First-principles data

Q: What does r²SCAN give for the (100) surface of IrSbS [Pca21] (ending in SbS over Ir)?
A: The surface energy σ is 1.3 J m-2.

Task: estimate the HSE result for NaAu(CN₃S₂)₂·3H₂O(010) [P1̄] (terminated by H over H and O, from the bulk band edges).
Answer: conduction band minimum below the vacuum level 3.0 eV

Task: estimate the r²SCAN result for migration of the fluorine interstitial in zircon-type HfSiO₄ [I4₁/amd] (q = -1).
Answer: [0 0 1] migration barrier 0.07 eV and upper limit on E_mig for 3D diffusion 0.32 eV

Task: estimate the r²SCAN result for B11 ZrAg(101) (terminated by Zr over Zr and, on the other side, terminated by Ag over Ag).
Answer: surface energy γ̄ (mean of top and bottom surfaces) 1.76 J m-2 and azimuthally averaged mean surface stress (tensile > 0) 1.9 N/m

Task: estimate the HSE result for interstitial lead (Pbᵢ) in Pb₆B₁₀O₂₁ [P1̄].
Answer: charge-state transition level (-/2-) referenced to the VBM 3.42 eV and charge-state transition level (-/2-) under the CBM 0.94 eV

Q: What does r2SCAN with HSE06 band edges give for a zinc vacancy defect (v_Zn) in 10H-ZnS [P6₃mc] (Wyckoff position 2b at (1/3, 2/3, 0.1))?
A: The ZPL energy for electron capture by the -1 charge state is 2.05 eV, the E_rel (e⁻ capture at q = -1) is 0.43 eV, the avg. phonon energy (e⁻ capture at q = -1) is 30 meV, the lower limit of the Huang-Rhys parameter for electron capture at q = -1 is 14.2, the classical NMP barrier (e⁻ capture, initial charge state -1) is 1.54 eV and the photoluminescence peak energy for radiative recombination of a conduction-band electron with the defect in charge state -1 is 1.62 eV.

Task: estimate the r2SCAN+rVV10 with HSE06 band edges result for a silver-on-tantalum antisite defect (Ag_Ta) in Ag₃TaS₄ [P4̄3m] (remark: further charges may be stable).
Answer: number of singly occupied orbitals in the +1 charge state 3, number of singly occupied orbitals in the 0 charge state 2, number of singly occupied orbitals in the -1 charge state 3, number of singly occupied orbitals in the -2 charge state 2 and number of singly occupied orbitals in the -3 charge state 1

Q: What does r2SCAN with HSE06 band edges give for a manganese atom occupying a silicon lattice site (Mn_Si) in beta-SiC?
A: The number of singly occupied orbitals in the +1 charge state is 2, the number of singly occupied orbitals in the 0 charge state is 3 and the number of singly occupied orbitals in the -1 charge state is 4.

Task: estimate the r²SCAN result for a gallium atom occupying an aluminum lattice site next to a silicon atom occupying an aluminum lattice site (Ga_Al–Si_Al) in theta-Al₂O₃.
Answer: charge-state transition level (+/-) referenced to the VBM 4.94 eV

Task: estimate the r²SCAN result for a phosphorus atom occupying a silicon lattice site next to a silicon vacancy defect (P_Si–v_Si) in zircon-type ZrSiO₄ (remark: P_Si–v_Si can rearrange into a lower defect; the host may rearrange around v_Si(-1); v_Si can rearrange into a lower defect).
Answer: pair binding energy (isolated defects minus complex) for (P_Si-v_Si) (q = 0) from P_Si (q = +1) + v_Si (q = -1) 0.05 eV

Task: estimate the HSE result for a fluorine atom occupying an oxygen lattice site (F_O) in BaZn₂O₃ [Immm] (2c position, (x, y, z) = (0.5, 0.5, 0)).
Answer: charge-state transition level (+/0) referenced to the VBM 3.15 eV and charge-state transition level (+/0) under the CBM 0.00 eV

Q: What does r2SCAN+U give for Ca2MnO4 [I41/acd]?
A: The net spin moment is 0.0 μB/atom.